{"formula": "non-crystalline SiO2 carrying 4.1 OH per nm² of surface", "case": "C atom (in a molecule with no bond to the surface; bonded to 3 H and C) of intact adsorbed EtOH, coverage 0.69 per nm²", "xc": "HSE06 ΔSCF on r2SCAN+rVV10 geometries", "remark": "its lab check passed, but had no case like this; one small patch, and a learned potential made the glass; the surface is metastable, as it has a lower form", "C 1s core-level binding energy (CLBE, from the surface's pre-adsorption vacuum level, aligned to one measured peak) [eV]": 290.28}
{"formula": "Ru(0001) with one hcp-bound O atom per four top-layer Ru atoms (2×2 periodicity)", "case": "C atom (in C8H10O2Ru; bonded to O and Ru, and to 3 Ru of the surface; one of 2 alike) of the adsorbed product of the step Ru(dmbd)(CO)3 → Ru(dmbd)(CO)2* + CO* (dmbd = 2,3-dimethylbutadiene), coverage 0.99 per nm²", "xc": "RPBE ΔSCF on r2SCAN+rVV10 geometries", "remark": "its lab check passed, but had no case like this; the product may have lower forms", "Fermi-referenced C 1s XPS binding energy calibrated to a single measured peak [eV]": 285.34}